First-principles data

PET-OMAD-S (machine-learned potential) gives LiCd3Ta2Pd18 (I4mm) an atomic volume of 15.1 Å3/atom. r²SCAN+SOC predicts that CrIr3 (Pm-3m) (+1.5% axial strain in the [111] direction) has a DOS within ~0.2 eV of EF of 0.699 states/eV per atom, a maximum local spin moment of 2.511 μ_B and a largest single-atom μ_orb (magnitude) of 0.081 μ_B. DFT (r2SCAN) predicts that CsMg2I5 (C2) has a mass per unit volume of 3.702 g/cm³, a mean distance to the closest neighbouring atom of 2.875 Å, a cell parameter a of 13.40 Å, a b of 6.223 Å, a length of lattice vector c of 8.946 Å and an angle β between the conventional lattice vectors a and c of 101.1 °. hybrid DFT (HSE06) predicts that Mn2Zr2CSi2 (I4/mmm) (remark: doubtful: it includes the strain energy of another functional's geometry) has a formation enthalpy of -0.31 eV atom⁻¹. hybrid DFT (HSE06) gives ordered Sc0.375Ga0.125Al0.5N (Cm) a calculated minimum direct band gap of 4.511 eV. DFT (LDA) gives X2-Sc2SiO5 (C2/c) (-0.75% biaxial strain in the (001) plane) a calculated minimum direct band gap of 4.405 eV. DFT (r2SCAN) predicts that Ag3InGa2Se6 (I-4) has a formation enthalpy of -0.54 eV atom⁻¹. DFT-PBEsol gives TiCr2AlC2 (P6_3/mmc) a DOS within ~0.4 eV of EF of 0.684 states/eV per atom, a spin polarization ratio near the Fermi energy of 12.93 %, a GH of 140.7 GPa, an E_VRH of 336.7 GPa, an elastic tensor component C11 of 355.9 GPa and an elastic tensor component C12 of 51.01 GPa. In experiments on it, the shear modulus is 133 GPa (ceramic) and the Young's modulus is 315 GPa (ceramic).